Computed values

atomic H adsorbed on Mo(110) precovered with 1.7 C6H6 per nm², 1.75 nm² cell by rev-vdW-DF2 (remark: this method missed its lab check on clean surfaces; the clean surface's cell may differ in width) -> ΔΔE_ads vs. clean surface (positive = weaker binding) -0.01 eV
Ru(dmbd)(CO)3 adsorbed on Ru(0001) precovered with 3.8 NH per nm², 1.59 nm² cell, dmbd: 2,3-dimethylbutadiene by rev-vdW-DF2 (remark: this method missed its lab check on clean surfaces; a ligand is bound by another atom than usual; an adsorbed state may be short-lived) -> ΔΔE_ads vs. clean surface (positive = weaker binding) 0.64 eV